DFT results

## amorphous indium-gallium oxide (1:2 In:Ga), In atom (bonded to 5 O; 3.34 Å from the defect) at interstitial H (charge -1; as H on metal; nearest metals In at 1.8 Å, Ga at 1.9 Å, Ga at 3.2 Å, In at 3.3 Å and Ga at 3.7 Å)
DFT-r2SCAN results
remark: not checked against measurements; a learned potential made the glass; usually not the lowest form at this charge; without the cell's charged background, about 0.2 eV higher per unit of positive charge; with the core hole its sign may differ
initial-state In 1s binding-energy shift (relative to its element's mean in the defect-free film): -0.23 eV
initial-state In 1s binding-energy shift (relative to the same atom without the defect): -0.04 eV